Computed values

Within r²SCAN+rVV10, a shorted capacitor of tetragonal (P4mm) PbTiO3 (001) between Pt(001) electrodes (25 cation planes thick, ending in TiO2, fcc Pt strained to fit the film, abrupt single-domain model, planes counted from the interface that the polarization points away from) (remark: not checked against measurements) is found to have a mean cation Bader charge in cation plane 19 of 2.29 e, a mean cation Bader charge in cation plane 20 of 1.43 e, a mean cation Bader charge in cation plane 21 of 2.29 e, a mean cation Bader charge in cation plane 22 of 1.43 e, a mean cation Bader charge in cation plane 23 of 2.29 e and a mean cation Bader charge in cation plane 24 of 1.43 e.
Within r²SCAN+rVV10, a tetragonal P4mm BaTiO₃(001) ferroelectric capacitor with Pt(001) electrodes under short-circuit boundary conditions (25 cation planes thick, ending in TiO2, fcc Pt strained to fit the film, abrupt single-domain model, planes counted from the interface that the polarization points away from) (remark: not checked against measurements) is found to have a mean cation Bader charge in cation plane 19 of 2.29 e, a mean cation Bader charge in cation plane 20 of 1.56 e, a mean cation Bader charge in cation plane 21 of 2.29 e, a mean cation Bader charge in cation plane 22 of 1.56 e, a mean cation Bader charge in cation plane 23 of 2.28 e and a mean cation Bader charge in cation plane 24 of 1.56 e.
a (001)-oriented SrRuO₃/P4mm-PbTiO₃/SrRuO₃ heterostructure with RuO₂-terminated electrodes under short-circuit boundary conditions (25 cation planes thick, ending in PbO, cubic perovskite SrRuO3 strained to fit the film, abrupt single-domain model, planes counted from the interface that the polarization points away from) was studied in r²SCAN+rVV10 (remark: not checked against measurements), where its mean cation Bader charge in cation plane 19 equals 1.43 e, its mean cation Bader charge in cation plane 20 equals 2.30 e, its mean cation Bader charge in cation plane 21 equals 1.43 e, its mean cation Bader charge in cation plane 22 equals 2.30 e, its mean cation Bader charge in cation plane 23 equals 1.43 e and its mean cation Bader charge in cation plane 24 equals 2.29 e.